First-principles data

When a single Bi adatom on Si(100)-(2×1), with one Cl on each dimer atom is calculated with HSE06//r2SCAN+rVV10 (remark: the same calculation in r2SCAN+rVV10 missed its lab check on barriers; the adatom is metastable, as it's lower once it enters or rearranges the surface), the Ed (hopping, easiest direction) is 0.002 eV and the adatom migration barrier for hopping in the second most favorable direction is 0.003 eV.